KSrHgSb (space group F-43m) by GGA-PBEsol -> formation energy -0.6 eV/atom
orthorhombic SrSn3Te3Se (space group Amm2, No. 38) by r2SCAN meta-GGA -> formation energy -0.7 eV/atom